First-principles data

vdW-DF-cx run on SrWF₆ in Fm3̄m, cubic, starting from the Fm-3m structure (remark: doubtful: the average over energy may be far from the value at the Fermi level itself, and can even change the other way) finished: density of states within about 0.2 eV of the Fermi level = 1.967 states/eV per atom
PBEsol+U+SOC run on NdCu₂GeP in I4mm, tetragonal finished: density of states within about 0.2 eV of the Fermi level = 0.420 states/eV per atom, largest spin moment on one atom = 2.866 μB, largest orbital moment on one atom, in size = 2.880 μB
BEEF-vdW run on VCuAl in P4/nmm, tetragonal, (100) biaxial strain, ε = -1% finished: density of states within about 0.2 eV of the Fermi level = 0.563 states/eV per atom, energy relative to the unstrained cell = 1.789 meV/atom, mean in-plane stress, positive in tension = -1.915 GPa
LDA run on Fe2CoPdNi4 in P4/mmm, on the lattice of Fe2PtPdNi4 finished: density of states within about 0.2 eV of the Fermi level = 0.862 states/eV per atom, spin polarisation near the Fermi level = -62.98 %, largest spin moment on one atom = 2.987 μB, magnetocrystalline anisotropy (positive for an easy axis) = 0.015 meV/atom, magnetocrystalline anisotropy per volume (positive for an easy axis) = 0.203 MJ/m³, orbital moment of the most magnetic element = 0.072 μB
revTPSS run on Ru3CoAl4 in I4/mmm, +1.5% biaxial strain in the (110) plane finished: density of states within about 0.2 eV of the Fermi level = 0.662 states/eV per atom
PBEsol run on CuAuIn3 in P2/m finished: density of states within about 0.2 eV of the Fermi level = 0.377 states/eV per atom
PBEsol run on Mn in P63/mmc, at 10 GPa finished: density of states within about 0.2 eV of the Fermi level = 1.270 states/eV per atom
OFR2 run on TaAu₂ in P6/mmm, hexagonal finished: density of states within about 0.2 eV of the Fermi level = 0.308 states/eV per atom, mean Fermi velocity = 6.527 10⁵ m/s
WC run on Pb₂CuWO₆ in C2/m, monoclinic finished: density of states within about 0.2 eV of the Fermi level = 0.429 states/eV per atom, largest spin moment on one atom = 0.001 μB
r²SCAN run on Y₄PdPtN₄ in Cmmm, orthorhombic, same cell size and shape as La₄PdPtN₄ finished: density of states within about 0.2 eV of the Fermi level = 0.037 states/eV per atom
r²SCAN run on infinite-layer SrCuO2 in P4/mmm, -1.5% uniaxial strain along [001] finished: density of states within about 0.2 eV of the Fermi level = 0.175 states/eV per atom, mean Fermi velocity = 6.855 10⁵ m/s, energy relative to the unstrained cell = 1.578 meV/atom, uniaxial stress, positive in tension = -2.562 GPa
HSE06 run on CoNi4Al5 in P3m1, -3.6% biaxial strain in the (0001) plane finished: density of states within about 0.2 eV of the Fermi level = 0.312 states/eV per atom, spin polarisation near the Fermi level = -21.28 %, largest spin moment on one atom = 1.793 μB